cubic CsSnCl3 [Pm-3m] was studied in DD-RSH-CAM with spin-orbit coupling, where its calculated excess of the least direct gap over the band gap by DD-RSH-CAM equals 0.00 eV.
Within DD-RSH-CAM with spin-orbit coupling, defect chalcopyrite CdAl2S4 [I-4] is found to have a calculated excess of the least direct gap over the band gap by DD-RSH-CAM of 0.05 eV.
Within DD-RSH-CAM with spin-orbit coupling, Rb2SeCl6 [Fm-3m] is found to have a calculated excess of the least direct gap over the band gap by DD-RSH-CAM of 0.29 eV.
Within DD-RSH-CAM, Mg2PN3 [Cc] is found to have a calculated excess of the least direct gap over the band gap by DD-RSH-CAM of 0.06 eV.
NaCdOF [P4/nmm] was studied in DD-RSH-CAM with spin-orbit coupling, where its calculated excess of the least direct gap over the band gap by DD-RSH-CAM equals 1.64 eV.
NaBeP (sodium beryllium phosphide) [P-6m2] was studied in DD-RSH-CAM, where its calculated excess of the least direct gap over the band gap by DD-RSH-CAM equals 1.16 eV.
Within DD-RSH-CAM with spin-orbit coupling, Ba2MgPoO6 [Fm-3m] is found to have a calculated excess of the least direct gap over the band gap by DD-RSH-CAM of 0.00 eV.
palmierite-type Sr3(PO4)2 was studied in DD-RSH-CAM with spin-orbit coupling, where its calculated excess of the least direct gap over the band gap by DD-RSH-CAM equals 0.16 eV.
GeSeS [Pm] was studied in DD-RSH-CAM with spin-orbit coupling, where its calculated excess of the least direct gap over the band gap by DD-RSH-CAM equals 0.00 eV.
ordered Mg0.8Cd0.2S [I-4] was studied in DD-RSH-CAM with spin-orbit coupling, where its calculated excess of the least direct gap over the band gap by DD-RSH-CAM equals 0.00 eV.
CaC2 [I4/mmm] was studied in DD-RSH-CAM, where its calculated excess of the least direct gap over the band gap by DD-RSH-CAM equals 1.13 eV.
Cu2ZnB2S5 [P1] was studied in DD-RSH-CAM with spin-orbit coupling, where its calculated excess of the least direct gap over the band gap by DD-RSH-CAM equals 0.35 eV.